Computed values

Calculations on trimethylaluminium adsorbed on a full inhibitor layer of (dimethylamino)trimethylsilane (bound by SiMe3(NMe2) + H* → SiC3H9* + C2H7N; 2.8 per nm²) on amorphous SiO2 with 4.1 OH/nm² (in-plane cell area 1.45 nm², pressure of the gas 10 Pa) with transition-state theory on HSE06-D3(BJ)//r2SCAN+rVV10 (remark: not checked against measurements; one patch of a glass that a learned potential made; the slab has a lower form; with estimated vibrations) yield a common logarithm of the fraction of sites occupied by the intact molecule at equilibrium at 250 °C, disregarding reactions of -6.6. With transition-state theory on r2SCAN+rVV10, we obtain for bis(ethylbenzene)molybdenum adsorbed on clean (100)-oriented TiN surface (in-plane cell area 1.16 nm², pressure of the gas 10 Pa) (remark: not checked against measurements; a structure isn't fully relaxed) a common logarithm of the fraction of sites occupied by the intact molecule at equilibrium at 250 °C, disregarding reactions of -2.5.